{"compound": "AgCrP2S6", "space_group": "P2/c", "method": "DFT-LDA", "remark": "not the ground state", "largest spin moment on one atom [μB]": 2.804}
{"compound": "orthorhombic manganese ditelluride", "space_group": "Cmce", "method": "HSE06 hybrid DFT", "largest spin moment on one atom [μB]": 3.863, "experimental value": "MnTe2 (pyrite, Pa-3): ordered moment 5 μB (for Mn)"}
{"compound": "tetragonal oxygen", "space_group": "P4_12_12", "method": "DD-RSH-CAM", "largest spin moment on one atom [μB]": 0.721}
{"compound": "Ra2LaOsO6", "space_group": "Fm-3m", "system": "+1% biaxial strain in the (001) plane", "method": "r2SCAN meta-GGA", "largest spin moment on one atom [μB]": 2.146, "median energy of the optical transitions [eV]": 7.442, "energy relative to the unstrained cell [meV/atom]": 2.632, "mean in-plane stress, positive in tension [GPa]": 2.768}
{"compound": "tetragonal Ag2MnGeS4", "space_group": "I-4", "system": "parallel (FM) spin order", "method": "OFR2", "largest spin moment on one atom [μB]": 4.173}
{"compound": "Sr2CoZnO2Se2", "space_group": "P3m1", "method": "HSE06 hybrid DFT", "largest spin moment on one atom [μB]": 2.576}
{"compound": "trigonal K2BaMnV2O8", "space_group": "P-3m1", "system": "+1% (11-20) biaxial strain", "method": "HSE06 hybrid DFT", "largest spin moment on one atom [μB]": 4.551}
{"compound": "orthorhombic MgVO3", "space_group": "Cmcm", "method": "DSH", "largest spin moment on one atom [μB]": 1.073, "median energy of the optical transitions [eV]": 13.60}
{"compound": "triclinic C8H28F6N2O4V2", "space_group": "P-1", "system": "0.5 GPa", "method": "r²SCAN+rVV10", "largest spin moment on one atom [μB]": 1.034}
{"compound": "tetragonal Ti5Co4Al", "space_group": "P4/mmm", "system": "-1% (110) biaxial strain", "method": "WC", "largest spin moment on one atom [μB]": 0.566}
{"compound": "NbAu6Ni", "space_group": "P4/mmm", "method": "WC", "remark": "doubtful: a missing or small moment may come from starting with too little spin, or none", "largest spin moment on one atom [μB]": 0.000}
{"compound": "RbPrSe2", "space_group": "R-3m", "system": "at 1.5 GPa", "method": "HSE06 hybrid DFT", "largest spin moment on one atom [μB]": 1.984}